{"formula": "heavily S-doped 4H-SiC (P6_3mc) with 6.25% substitution on the Si sublattice (3.0×10²¹ cm⁻³)", "case": "charge-neutral periodic doping, quasicubic site bonded to 4 carbon atoms, cell fixed to the undoped r2SCAN lattice, dopant site symmetry m, no spin-orbit interaction", "xc": "TASK on r²SCAN geometries", "remark": "not checked against measurements", "calculated mean S p-like gap-state energy above the VB edge [eV]": 1.60, "calculated lower edge of the S p gap level relative to the VBM [eV]": 0.72, "calculated sulfur p gap-level top above the VBM [eV]": 2.03, "occupation of the in-gap S p state [%]": 100, "share on S of the S p level in the gap [%]": 29}